First-principles data

Ag3 Na1 S2 (No. 227) was studied in r²SCAN, where its ratio of bulk to shear moduli (K/G) equals 2.80, its longitudinal wave velocity equals 3.00 km/s, its v_t equals 1.47 km/s, its Debye sound velocity v_D equals 1.66 km/s, its Debye characteristic temperature equals 182 K and its minimum lattice thermal conductivity equals 0.45 W/(m·K). Within r²SCAN, Ga2 Pt2 Sr1 Zr1 (No. 164) (remark: metallic, and in good metals electrons carry most of the heat) is found to have a ratio of bulk to shear moduli (K/G) of 2.65, a longitudinal wave velocity of 3.81 km/s, a v_t of 1.91 km/s, a Debye sound velocity v_D of 2.14 km/s, a Debye characteristic temperature of 232 K and a minimum lattice thermal conductivity of 0.56 W/(m·K). Within r²SCAN+rVV10, As2 Rb2 Si1 (No. 72) is found to have a ratio of bulk to shear moduli (K/G) of 2.48, a longitudinal wave velocity of 3.14 km/s, a v_t of 1.61 km/s, a Debye sound velocity v_D of 1.80 km/s, a Debye characteristic temperature of 170 K and a minimum lattice thermal conductivity of 0.35 W/(m·K). C1 Eu1 Rh3 (No. 221) was studied in r²SCAN (remark: metallic, and in good metals electrons carry most of the heat), where its ratio of bulk to shear moduli (K/G) equals 2.86, its longitudinal wave velocity equals 5.13 km/s, its v_t equals 2.50 km/s, its Debye sound velocity v_D equals 2.81 km/s, its Debye characteristic temperature equals 342 K and its minimum lattice thermal conductivity equals 0.94 W/(m·K). Sr6In2O (Fm-3m) was studied in r²SCAN (remark: metallic, and in good metals electrons carry most of the heat), where its ratio of bulk to shear moduli (K/G) equals 2.79, its longitudinal wave velocity equals 3.12 km/s, its v_t equals 1.54 km/s, its Debye sound velocity v_D equals 1.73 km/s, its Debye characteristic temperature equals 159 K and its minimum lattice thermal conductivity equals 0.33 W/(m·K). Within r²SCAN+U, FeTiAsO6 (P-31c) is found to have a ratio of bulk to shear moduli (K/G) of 1.97, a longitudinal wave velocity of 8.16 km/s, a v_t of 4.49 km/s, a Debye sound velocity v_D of 5.01 km/s, a Debye characteristic temperature of 691 K and a minimum lattice thermal conductivity of 2.1 W/(m·K). Within r²SCAN, Mo3 Nb4 V1 (No. 47) (remark: metallic, and in good metals electrons carry most of the heat) is found to have a ratio of bulk to shear moduli (K/G) of 2.80, a longitudinal wave velocity of 5.70 km/s, a v_t of 2.80 km/s, a Debye sound velocity v_D of 3.15 km/s, a Debye characteristic temperature of 368 K and a minimum lattice thermal conductivity of 0.97 W/(m·K). Within r²SCAN, Mg2OsH6 (Fm-3m) is found to have a ratio of bulk to shear moduli (K/G) of 1.42, a longitudinal wave velocity of 5.41 km/s, a v_t of 3.26 km/s, a Debye sound velocity v_D of 3.60 km/s, a Debye characteristic temperature of 533 K and a minimum lattice thermal conductivity of 1.6 W/(m·K). Within r²SCAN, Al3 Ge2 Zn1 Zr3 (No. 189) (remark: metallic, and in good metals electrons carry most of the heat) is found to have a ratio of bulk to shear moduli (K/G) of 1.97, a longitudinal wave velocity of 5.86 km/s, a v_t of 3.22 km/s, a Debye sound velocity v_D of 3.59 km/s, a Debye characteristic temperature of 414 K and a minimum lattice thermal conductivity of 1.0 W/(m·K). Ca2AgN (Cmcm) was studied in r²SCAN (remark: metallic, and in good metals electrons carry most of the heat), where its ratio of bulk to shear moduli (K/G) equals 1.66, its longitudinal wave velocity equals 4.88 km/s, its v_t equals 2.82 km/s, its Debye sound velocity v_D equals 3.13 km/s, its Debye characteristic temperature equals 343 K and its minimum lattice thermal conductivity equals 0.79 W/(m·K). C11H16O3 (No. 20) was studied in r²SCAN+rVV10, where its ratio of bulk to shear moduli (K/G) equals 1.68, its longitudinal wave velocity equals 4.19 km/s, its v_t equals 2.41 km/s, its Debye sound velocity v_D equals 2.68 km/s, its Debye characteristic temperature equals 406 K and its minimum lattice thermal conductivity equals 1.3 W/(m·K). Within r²SCAN, F6 Li2 Sn1 (No. 136) is found to have a ratio of bulk to shear moduli (K/G) of 1.78, a longitudinal wave velocity of 4.86 km/s, a v_t of 2.76 km/s, a Debye sound velocity v_D of 3.07 km/s, a Debye characteristic temperature of 408 K and a minimum lattice thermal conductivity of 1.2 W/(m·K). Within r²SCAN, Cu3 Sc4 Zn1 (No. 47) (remark: metallic, and in good metals electrons carry most of the heat) is found to have a ratio of bulk to shear moduli (K/G) of 2.00, a longitudinal wave velocity of 5.42 km/s, a v_t of 2.97 km/s, a Debye sound velocity v_D of 3.31 km/s, a Debye characteristic temperature of 381 K and a minimum lattice thermal conductivity of 0.94 W/(m·K). C6H8MnO4S2 (No. 18) was studied in r²SCAN+rVV10, where its ratio of bulk to shear moduli (K/G) equals 1.86, its longitudinal wave velocity equals 4.47 km/s, its v_t equals 2.50 km/s, its Debye sound velocity v_D equals 2.79 km/s, its Debye characteristic temperature equals 386 K and its minimum lattice thermal conductivity equals 1.1 W/(m·K). N3 Ni1 O9 (No. 46) was studied in r²SCAN+U (remark: metallic, and in good metals electrons carry most of the heat), where its ratio of bulk to shear moduli (K/G) equals 3.25, its longitudinal wave velocity equals 4.22 km/s, its v_t equals 1.97 km/s, its Debye sound velocity v_D equals 2.22 km/s, its Debye characteristic temperature equals 263 K and its minimum lattice thermal conductivity equals 0.72 W/(m·K). Within r²SCAN, half-Heusler LuPtSb is found to have a ratio of bulk to shear moduli (K/G) of 2.03, a longitudinal wave velocity of 3.99 km/s, a v_t of 2.17 km/s, a Debye sound velocity v_D of 2.42 km/s, a Debye characteristic temperature of 255 K and a minimum lattice thermal conductivity of 0.58 W/(m·K). Within r²SCAN, As1 Cu1 Hf2 (No. 11) (remark: metallic, and in good metals electrons carry most of the heat) is found to have a ratio of bulk to shear moduli (K/G) of 1.74, a longitudinal wave velocity of 4.78 km/s, a v_t of 2.73 km/s, a Debye sound velocity v_D of 3.03 km/s, a Debye characteristic temperature of 349 K and a minimum lattice thermal conductivity of 0.85 W/(m·K). Within r²SCAN, Ni12PtGa3 (P4/mmm) (remark: metallic, and in good metals electrons carry most of the heat) is found to have a ratio of bulk to shear moduli (K/G) of 2.30, a longitudinal wave velocity of 5.65 km/s, a v_t of 2.97 km/s, a Debye sound velocity v_D of 3.32 km/s, a Debye characteristic temperature of 440 K and a minimum lattice thermal conductivity of 1.3 W/(m·K). Ba5 Cl1 O15 Re3 (No. 185) was studied in r²SCAN, where its ratio of bulk to shear moduli (K/G) equals 2.41, its longitudinal wave velocity equals 3.80 km/s, its v_t equals 1.97 km/s, its Debye sound velocity v_D equals 2.20 km/s, its Debye characteristic temperature equals 255 K and its minimum lattice thermal conductivity equals 0.65 W/(m·K). Al7 Zn3 (No. 12) was studied in r²SCAN (remark: metallic, and in good metals electrons carry most of the heat), where its ratio of bulk to shear moduli (K/G) equals 2.71, its longitudinal wave velocity equals 5.72 km/s, its v_t equals 2.84 km/s, its Debye sound velocity v_D equals 3.19 km/s, its Debye characteristic temperature equals 380 K and its minimum lattice thermal conductivity equals 1.0 W/(m·K). Pt6Ga8Al (R-3) was studied in r²SCAN (remark: metallic, and in good metals electrons carry most of the heat), where its ratio of bulk to shear moduli (K/G) equals 2.93, its longitudinal wave velocity equals 4.33 km/s, its v_t equals 2.10 km/s, its Debye sound velocity v_D equals 2.36 km/s, its Debye characteristic temperature equals 277 K and its minimum lattice thermal conductivity equals 0.74 W/(m·K). As1 La6 S5 (No. 12) was studied in r²SCAN+rVV10 (remark: metallic, and in good metals electrons carry most of the heat), where its ratio of bulk to shear moduli (K/G) equals 1.90, its longitudinal wave velocity equals 5.02 km/s, its v_t equals 2.79 km/s, its Debye sound velocity v_D equals 3.11 km/s, its Debye characteristic temperature equals 313 K and its minimum lattice thermal conductivity equals 0.67 W/(m·K). Within r²SCAN, Cu2 In2 S3 Te1 (No. 5) is found to have a ratio of bulk to shear moduli (K/G) of 2.58, a longitudinal wave velocity of 4.39 km/s, a v_t of 2.22 km/s, a Debye sound velocity v_D of 2.49 km/s, a Debye characteristic temperature of 259 K and a minimum lattice thermal conductivity of 0.60 W/(m·K). Within r²SCAN, Bi1 Co1 Zr3 (No. 11) (remark: metallic, and in good metals electrons carry most of the heat) is found to have a ratio of bulk to shear moduli (K/G) of 2.33, a longitudinal wave velocity of 4.36 km/s, a v_t of 2.28 km/s, a Debye sound velocity v_D of 2.55 km/s, a Debye characteristic temperature of 274 K and a minimum lattice thermal conductivity of 0.65 W/(m·K).